[PBEsol] Ti2TaRu3 (P4/mmm): energy of formation = -0.63 eV per atom